Simulation summary

MnAs2O6 (space group P-31m) by r2SCAN+U shifted to the HSE06 gap -> absorption threshold for vertical transitions at α = 1 μm⁻¹ 4.46 eV, calculated absorption edge offset above E_g 0.74 eV, absorption threshold for vertical transitions at α = 10 μm⁻¹ 5.39 eV, α_dir(589 nm) 0.00 per μm, η_max of an ideal 0.5 μm thick solar cell (direct transitions only) 0.0 %
Cs3Tl2I3Br2 (space group I4/mmm) by r2SCAN+rVV10 shifted to the HSE06 gap -> absorption threshold for vertical transitions at α = 1 μm⁻¹ 4.17 eV, calculated absorption edge offset above E_g 0.49 eV, absorption threshold for vertical transitions at α = 10 μm⁻¹ 4.45 eV, α_dir(589 nm) 0.00 per μm, η_max of an ideal 0.5 μm thick solar cell (direct transitions only) 0.0 %